Calculated properties

r2SCAN+rVV10 predicts that K₂Mg₂InCl₇ (space group I4/mmm) has a band center ε_3p − E_VBM of occupied Cl states of -2.09 eV.
r2SCAN+rVV10 gives KAg₂NbBr₈ (space group P1̄) a band center ε_4p − E_VBM of occupied Br states of -2.72 eV.
r2SCAN predicts that NaCeAgS3 (space group P21/m) has a band center ε_3p − E_VBM of occupied S states of -1.99 eV.
r2SCAN+rVV10 gives KCu₂NbSe₄ (space group Ama2) a band center ε_4p − E_VBM of occupied Se states of -2.90 eV.
r2SCAN+U+rVV10 predicts that Tl₃Mg₂MnCl₉ (space group P3̄m1) has a band center ε_3p − E_VBM of occupied Cl states of -1.96 eV.
r2SCAN+rVV10 predicts that RbGeVSe₃ (space group P2₁/m) has a band center ε_3d − E_VBM of occupied V states of -2.06 eV, a Se 4p electron count per atom (filled states) of 4.7 and a band center ε_4p − E_VBM of occupied Se states of -3.25 eV.
r2SCAN+rVV10 predicts that Cs₂PbCl₄ (space group I4/mmm) has a band center ε_3p − E_VBM of occupied Cl states of -2.44 eV.
r2SCAN predicts that AlTi₂V₂S₈ (space group Imm2) has a band center ε_3p − E_VBM of occupied S states of -3.44 eV.
r2SCAN+rVV10 predicts that PtGa₂I₆Cl₂ (space group C2/m) has a band center ε_5p − E_VBM of occupied I states of -2.03 eV, a Cl 3p electron count per atom (filled states) of 5.4 and a band center ε_3p − E_VBM of occupied Cl states of -2.47 eV.
r2SCAN gives Ag3InCl6 (space group P21/c) a band center ε_3p − E_VBM of occupied Cl states of -2.76 eV.
r2SCAN+rVV10 predicts that Cs₂PbICl₃ (space group I4mm) has a band center ε_5p − E_VBM of occupied I states of -1.07 eV, a Cl 3p electron count per atom (filled states) of 5.6 and a band center ε_3p − E_VBM of occupied Cl states of -2.48 eV.
r2SCAN+rVV10 predicts that Bi₂Te₃ (space group R3̄c) has a band center ε_5p − E_VBM of occupied Te states of -2.08 eV.
r2SCAN+rVV10 predicts that Ag₂CdSiSe₄ (space group I4̄2m) has a band center ε_4p − E_VBM of occupied Se states of -3.01 eV.
r2SCAN gives Li₂MnGeSe₄ (space group Pc) a band center ε_4p − E_VBM of occupied Se states of -2.00 eV.
r2SCAN+rVV10 gives Cs₂GeI₂Br₂ (space group I4/mmm) a band center ε_5p − E_VBM of occupied I states of -1.70 eV, a Br 4p electron count per atom (filled states) of 5.5 and a band center ε_4p − E_VBM of occupied Br states of -2.87 eV.
r2SCAN+rVV10 gives RbTlOsCl6 (space group C2) a band center ε_5d − E_VBM of occupied Os states of -3.48 eV, a Cl 3p electron count per atom (filled states) of 5.4 and a band center ε_3p − E_VBM of occupied Cl states of -3.29 eV.
r2SCAN+rVV10 gives Rb2LiTlTe2 (space group Ibam) a band center ε_5s − E_VBM of occupied Te states of -10.08 eV, a Te 5p electron count per atom (filled states) of 5.0 and a band center ε_5p − E_VBM of occupied Te states of -1.62 eV.
r2SCAN+rVV10 gives Tl₄Pd₃Cl₁₀ (space group I4̄2d) a band center ε_3p − E_VBM of occupied Cl states of -2.70 eV.
r2SCAN+rVV10 predicts that Rb₂HgPaCl₆ (space group R3) has a band center ε_5f − E_VBM of occupied Pa states of -1.64 eV, a Cl 3p electron count per atom (filled states) of 5.4 and a band center ε_3p − E_VBM of occupied Cl states of -4.05 eV.
r2SCAN+U gives RbBaUBr₆ (space group P3̄1c) a band center ε_5f − E_VBM of occupied U states of -0.07 eV, a Br 4p electron count per atom (filled states) of 5.6 and a band center ε_4p − E_VBM of occupied Br states of -3.25 eV.
r2SCAN+rVV10 gives PuSeI (space group Pmmn) a band center ε_5p − E_VBM of occupied I states of -2.32 eV.
r2SCAN+rVV10 predicts that SrLuAuSe₃ (space group P2₁/m) has a band center ε_4p − E_VBM of occupied Se states of -2.95 eV.
r2SCAN+rVV10 predicts that NpSe2Br2 (space group C2/m) has a band center ε_4p − E_VBM of occupied Br states of -2.52 eV.
r2SCAN+rVV10 predicts that Y₇Cu₃Te₁₂ (space group P1) has a band center ε_5p − E_VBM of occupied Te states of -2.57 eV.